DFT results

At the RPBE ΔSCF on r2SCAN+rVV10 geometries level, a C atom (in C8H13Pt; bonded to 3 H and Pt) of reacted Pt(MeCp)Me3 (split into C8H13Pt (on Ta) and CH3 (on Ta)) on Ta(110) (clean surface) (areal coverage of 0.81 per square nanometer) (remark: its lab check passed, but had no case like this; other products may be lower) shows a C 1s core-level binding energy relative to E_F (calibrated against one experimental peak) of 283.37 eV.

At the HSE06 ΔSCF on r2SCAN+rVV10 geometries level, a C atom (in C3H9Si; bonded to 3 H and Si; one of 3 alike) of reacted SiMe3Cl (split into C3H9Si (on O) and Cl (with no bond to the surface)) on amorphous Ta2O5 surface with OH at an areal density of 4.7 nm⁻² (areal coverage of 0.79 per square nanometer) (remark: its lab check passed, but had no case like this; one small patch, and a learned potential made the glass; the surface is metastable, as it has a lower form; other products may be lower) shows a C 1s binding energy (referenced to the vacuum level of the adsorbate-free surface, calibrated to one measured line) of 288.24 eV.

According to HSE06 ΔSCF on r2SCAN+rVV10 geometries, a C atom (in C8H12Pt; bonded to H and 2 C, and to N of the surface) of reacted Pt(MeCp)Me3 (split into C9H15Pt (on N and Si) and H (on N)) on pristine β-Si3N4(0001) (areal coverage of 0.67 per square nanometer) (remark: its lab check passed, but had no case like this; the surface is metastable, as it has a lower form; other products may be lower) has a C 1s binding energy (referenced to the vacuum level of the adsorbate-free surface, calibrated to one measured line) of 291.65 eV.

At the HSE06 ΔSCF on r2SCAN+rVV10 geometries level, a C atom (bonded to 3 H and C; one of 2 alike) of intact adsorbed acetylacetone (enol) on amorphous HfO2 with a surface fluorine density of 6.7 nm⁻² (areal coverage of 0.84 per square nanometer) (remark: its lab check passed, but had no case like this; one small patch, and a learned potential made the glass; the surface is metastable, as it has a lower form) shows a C 1s binding energy (referenced to the vacuum level of the adsorbate-free surface, calibrated to one measured line) of 291.56 eV.

According to r2SCAN ΔSCF on r2SCAN+rVV10 geometries, a C atom (bonded to 3 H and C) of intact adsorbed acetic acid on Al2O3 (amorphous, bare surface) (areal coverage of 0.90 per square nanometer) (remark: one small patch, and a learned potential made the glass; at best metastable, as a reacted form is lower) has a C 1s binding energy (referenced to the vacuum level of the adsorbate-free surface, calibrated to one measured line) of 291.95 eV.

According to r2SCAN ΔSCF on r2SCAN+rVV10 geometries, a C atom (bonded to 3 F and C; C-F 1.33 to 1.35 Å, C-C 1.55 Å) of intact adsorbed hexafluoroacetylacetone (enol) on pristine β-Ga2O3(010) (areal coverage of 0.73 per square nanometer) (remark: its lab check passed, but had no case like this; the surface is metastable, as it has a lower form; at best metastable, as a reacted form is lower; a bond of the surface opens) has a C 1s binding energy (referenced to the vacuum level of the adsorbate-free surface, calibrated to one measured line) of 297.79 eV.

According to RPBE ΔSCF on r2SCAN+rVV10 geometries, a C atom (bonded to 3 H and C; C-C 1.51 Å) of intact adsorbed Ru(EtCp)2 on Mo(110) (clean surface) (areal coverage of 0.89 per square nanometer) (remark: its lab check passed, but had no case like this; partly dissociated, with a bond stretched by over 18%) has a C 1s core-level binding energy relative to E_F (calibrated against one experimental peak) of 284.81 eV.

At the r2SCAN ΔSCF on r2SCAN+rVV10 geometries level, a C atom (in C9H17N2Zr; bonded to 3 H and N; one of 4 alike) of the adsorbed product of the step Si-H* + ZrCp(NMe2)3 → Si-Zr(C5H5)(NMe2)2* + HNMe2 on Si(100)-(2×1), with one H on each dimer atom (coverage 0.85 per nm²) (remark: its lab check passed, but had no case like this; the product may have lower forms) shows a C 1s binding energy (referenced to the vacuum level of the adsorbate-free surface, calibrated to one measured line) of 290.56 eV.